Computed values

## CaRh2B2 in Fddd, neutral Ca vacancy, 30-atom cell
r²SCAN results
density of states within about 0.4 eV of the Fermi level: 0.205 states/eV per atom

## MgY3Cu8 in Cm
HISS results
density of states within about 0.4 eV of the Fermi level: 0.456 states/eV per atom